Calculated properties

Calculations on ScZr3Pd4 in I4/mmm with r2SCAN yield a shortest Sc–Pd bond length of 2.81 Å and a shortest Zr–Pd bond length of 2.81 Å.
With r2SCAN+U, we obtain for RaCrP2O7 in P-1 a shortest P–O bond length of 1.49 Å, a shortest Cr–O bond length of 2.02 Å and a shortest Ra–O bond length of 2.80 Å.
With r2SCAN+rVV10, we obtain for Cs2AgNdI6 in P-3m1 a shortest Ag–I bond length of 3.05 Å, a shortest Nd–I bond length of 3.10 Å and a shortest Cs–I bond length of 4.20 Å.
Calculations on NpZr3N6 in R-3 with r2SCAN yield a shortest Np–N bond length of 2.12 Å and a shortest Zr–N bond length of 2.12 Å.
With r2SCAN, we obtain for Cu6Al5 in Cmmm a shortest Cu–Al bond length of 2.46 Å.
Calculations on Fe2VS3 in P2_1/m with r2SCAN+rVV10 yield a shortest Fe–S bond length of 2.24 Å and a shortest V–S bond length of 2.37 Å.
With r2SCAN, we obtain for La3Cu2Au3 in Cmcm a shortest Cu–Au bond length of 2.60 Å, a shortest La–Cu bond length of 3.11 Å and a shortest La–Au bond length of 3.13 Å.
With r2SCAN+rVV10, we obtain for Cs2SrU3Se8 in R3m a shortest U–Se bond length of 2.83 Å, a shortest Sr–Se bond length of 3.01 Å and a shortest Cs–Se bond length of 3.40 Å.
Calculations on Lu2SnCl2 in P-3m1 with r2SCAN+rVV10 yield a shortest Lu–Cl bond length of 2.78 Å and a shortest Lu–Sn bond length of 2.93 Å.
Calculations on TiRhZnAl in F-43m with r2SCAN yield a shortest Rh–Al bond length of 2.65 Å, a shortest Ti–Rh bond length of 2.65 Å and a shortest Ti–Zn bond length of 2.65 Å.
With r2SCAN+rVV10, we obtain for RbKAuP in P2_1/m a shortest Au–P bond length of 2.40 Å, a shortest K–P bond length of 3.30 Å and a shortest Rb–K bond length of 3.40 Å.
Calculations on ZrRhAl5 in P4/mmm with r2SCAN yield a shortest Rh–Al bond length of 2.50 Å, an Al–Al nearest-neighbor distance of 2.73 Å and a shortest Zr–Al bond length of 2.90 Å.
Calculations on Y2RhIrZn in Imm2 with r2SCAN yield a shortest Rh–Zn bond length of 2.57 Å, a shortest Ir–Zn bond length of 2.58 Å and a shortest Y–Rh bond length of 2.89 Å.
With r2SCAN+rVV10, we obtain for IrO(Se2O5)(SeO3) in Cc a shortest Se–O bond length of 1.61 Å and a shortest Ir–O bond length of 1.75 Å.
Calculations on BiSn3Te4 in R-3m with r2SCAN+rVV10 yield a shortest Sn–Te bond length of 3.15 Å and a shortest Bi–Te bond length of 3.18 Å.
With r2SCAN+rVV10, we obtain for Bi2Te in P-3m1 a Bi–Bi nearest-neighbor distance of 3.05 Å and a shortest Bi–Te bond length of 3.08 Å.